First-principles data

HSE06 predicts that K<sub>2</sub>Ba<sub>2</sub>Te<sub>2</sub>O<sub>9</sub> (P-3m1) has a computed band gap of 1.2 eV. HSE06 gives RbVF<sub>3</sub> (Pm-3m) a computed band gap of 4.1 eV. HSE06 gives rubidium hexafluoroarsenate(V) (R-3m) a computed band gap of 8.1 eV. HSE06 gives LiCuTiBr6 (P1) a computed band gap of 1.8 eV. r²SCAN+rVV10 gives NiMn<sub>2</sub>VO<sub>6</sub> (P1) a computed band gap of 0.1 eV. HSE06 gives Ba<sub>2</sub>YbCl<sub>6</sub> (P-3m1) a computed band gap of 3.5 eV. HSE06 gives CaAl<sub>2</sub>P<sub>2</sub> (R-3m) a computed band gap of 0.8 eV. HSE06 gives TlSiTe<sub>2</sub> (Pbam) a computed band gap of 0.9 eV.